DFT results

MgCdS2 in P3m1 was studied in hybrid DFT (HSE06), where its calculated E_g^dir equals 2.64 eV.